## C2H5 → C2H4 + H (gas phase), parent molecule: ethyl radical
r2SCAN-D4//ωB97X-D3(BJ) results
remark: not checked against measurements
bond cleavage energy at 0 K: 1.76 eV

## gas-phase dissociation Ir(thd)(CO)2 → Ir(CO)2 + thd, thd: 2,2,6,6-tetramethyl-3,5-heptanedionato
ωB97M-V//ωB97X-D3(BJ) results
remark: not checked against measurements
bond cleavage energy at 0 K: 4.49 eV